Simulation summary

When an O atom (bonded to 3 Ga; to 1 In and 3 Ga without the defect; 3.00 Å from the defect) at an O vacancy holding one H (charge -1; as H on metal; the missing O was bonded to 3 Ga; nearest metals Ga at 1.8 Å, Ga at 1.9 Å, Ga at 2.2 Å, Ga at 3.3 Å and Ga at 3.9 Å) in amorphous indium gallium oxide with an atomic In:Ga ratio of 1:5 is calculated with HSE06 on r2SCAN geometries (remark: such values missed their lab check; a learned potential made the glass; metals trap two of the electrons, and in HSE06 such forms are almost never as stable as charge +1), the ¹⁷O quadrupolar coupling constant C_Q is -2.87 MHz.

When isolated Cd atom on a suspended pristine 1H-WS$_2$ monolayer is calculated with rev-vdW-DF2 on r2SCAN+rVV10 geometries (remark: the same calculation in r2SCAN+rVV10 missed its lab check), the binding energy at the most stable site, relative to the free atom (positive = bound) is 0.16 eV and the E$_{TS}$ (through-sheet penetration, free atom = 0) is 8.78 eV.

When Y on a lattice site ($\mathrm{Y_{Si}}$) in elemental silicon (net magnetization 1 μB (q = 0), 0 μB (q = -1)) is calculated with r2SCAN meta-GGA (remark: such values missed their lab check), the photoluminescence linewidth at 0 K for recombination of a conduction-band electron with the defect in charge state 0 is 0.09 eV and the emission linewidth at 0 K for hole capture by the -1 charge state is 0.06 eV.

We ran RPBE on L21 AlHfNi$_2$ (remark: not checked against measurements) and found that its ballistic conductance per unit area across the (001) plane is 0.680 ×10¹⁵ S/m², its ballistic conductance per unit area across the (110) plane is 0.775 ×10¹⁵ S/m², its ballistic conductance per unit area across the (111) plane is 0.838 ×10¹⁵ S/m² and its average Sharvin conductance per unit area over all plane orientations is 0.776 ×10¹⁵ S/m².

We ran r2SCAN+rVV10 on the band of the rock of NH2 bonded to Al (2 modes per cell) at the reacting site before the step N-H* + SiMe3(NMe2) → N-SiMe3* + HNMe2 on (10-10) face of AlN whose topmost Al atoms each carry one NH$_2$ and whose topmost N atoms each carry one H (0.9 nm² supercell) (remark: not checked against measurements; less sure, as it couples to atoms that were held) and found that its surface-normal component of the infrared intensity per cell is 4.8 km/mol.

When an In atom (neighbours O at 2.03, 2.13, 2.15, 2.17 and 2.24 Å; nearest metal Ga at 3.17 Å; 4.13 Å from the defect) at an O vacancy (charge +1; the missing O was bonded to 1 In, 2 Ga and 1 Zn; nearest metals Ga at 1.9 Å, Zn at 2.0 Å, In at 2.3 Å, Ga at 2.5 Å and Ga at 3.1 Å) in amorphous 1:2:1 indium-gallium-zinc oxide is calculated with HSE06 on r2SCAN geometries (remark: a learned potential made the glass; this form is never the stable one in HSE06), the l = 0 component of the spin population in the atom's PAW augmentation sphere is 0.004 electrons, the n$_p$↑ − n$_p$↓ within the atomic PAW sphere is 0.001 electrons and the d contribution to the atomic spin moment inside the PAW sphere is 0.001 electrons.

When the etch step *Pt + *Br → PtBr(g) (the Pt is an adatom, and takes Br from the terrace) on Pt(111) with 0.9 Br per nm² on its terrace (1.07 nm² cell) is calculated with r2SCAN+rVV10 (remark: its electronic state is in doubt; the saddle may be that of another motion), the Pt-Br separation at the saddle point (bond formed in the reaction) is 3.88 Å, the Pt-Br distance at the transition state, a bond that the reaction breaks, shorter of two is 3.22 Å, the Pt–Br distance at the saddle point, longer of two bonds broken by the reaction is 3.33 Å and the lower bound on the imaginary frequency of the transition state is 51 cm-1.

We ran r2SCAN meta-GGA on Sb_B at the (111) CTB in boron nitride [F-43m] (rotation twin, q = 0) (remark: not checked against measurements) and found that its segregation energy at the site closest to the fault plane (negative = bound) is -0.054 eV, its E$_{seg}$ at the most stable site near the fault, negative for binding is -0.417 eV and its Δγ per 1% of sites (dilute random solution estimate) is -1.8 mJ/m².

When a free-standing (110) film of 4 cation layers cut from rutile (P42/mnm) TiO2 (2×1 cell, with 2 × (O replaced by 2 F) on each face per 38 Å² cell) is calculated with one-shot HSE06 on r2SCAN+rVV10 orbitals and geometries (remark: not checked against measurements; the k-mesh can miss a band edge), the average ionization potential of the two surfaces is 9.73 eV.

We ran HSE06 hybrid DFT on GaN (wurtzite), Y content 25% of cation sites (σ = 0, single SQS configuration, Ga$_{36}$Y$_{12}$N$_{48}$) (remark: the same calculation in r2SCAN+rVV10 missed its lab check) and found that its ε$_∞$,⊥ is 5.48 and its ion-clamped dielectric constant parallel to c is 5.54.

When the reaction Cl(g) → Cl(surface) on initially unpassivated aluminum (100) surface with chlorine adsorbed to an areal density of 9.4 atoms/nm² (surface unit cell of 1.27 nm²) is calculated with RPBE//r2SCAN+rVV10 (remark: r2SCAN+rVV10 missed its lab check; a rebuilt layer, which a real surface needn't reach), the mean energy of reaction for building up this coverage from zero is -3.24 eV.

When H interstitial in amorphous Ga-Zn-O (Ga:Zn = 2:1) (-1 charge, hydroxyl H on an O linked to Ga at 1.93, 2.15 Å, next O at 2.51 Å from H) is calculated with r2SCAN meta-GGA (remark: a learned potential made the glass; this method's wavenumbers just missed their lab check), the harmonic O-H stretching frequency is 3748 cm-1, the O–H bond length is 0.966 Å and the net charge on H by Bader partitioning is 0.59 e.

We ran rev-vdW-DF2 on acac* + NH$_3$* → Hacac* + NH$_2$* on Ru(0001) (Hacac: acetylacetone (enol), acac: acetylacetonate) (remark: not checked against measurements) and found that its Δ$_r$E for separately adsorbed species is 0.41 eV.

When the initial uptake of tricarbonyl(1,3-cyclohexadiene)ruthenium after the inhibitor bis(dimethylamino)dimethylsilane (100 Pa; a full layer wherever it stays) on bare Ru(0001) versus methylated amorphous SiO2 (a model of SiOCH), with 2.8 Si-CH3 and 1.4 OH per nm² (precursor at 10 Pa) is calculated with transition-state theory on optB88-vdW//r2SCAN+rVV10 (no better than guessing on published processes) (remark: r2SCAN+rVV10 missed its lab check on sticking probabilities; first steps on ideal surfaces, not a film's selectivity; one patch of a glass that a learned potential made; the slab may have a lower form; this approach missed its lab check on selectivity; uptake on Ru(0001) is rough; uptake on SiOCH may be too high), the decadic logarithm of the uptake rate ratio r(Ru(0001))/r(SiOCH) at 150 °C is 9.0, the decadic logarithm of the uptake rate ratio r(Ru(0001))/r(SiOCH) at 250 °C is 7.1 and the decadic logarithm of the uptake rate ratio r(Ru(0001))/r(SiOCH) at 350 °C is 5.9.

We ran r2SCAN+rVV10 on B on W's site in 2H-WS2 [P63/mmc] (remark: this charge state isn't settled) and found that its Bader charge on B for defect charge state q = -1 is 1.61 e.

We ran HSE06 on r2SCAN geometries on an O atom (bonded to 4 In at 2.11 to 2.27 Å) in amorphous In-Ga-Zn oxide (In:Ga:Zn = 2:1:1) (defect-free, quenched sample 2) (remark: such values missed their lab check; a learned potential made the glass) and found that its ¹⁷O quadrupolar coupling constant C_Q is -2.59 MHz.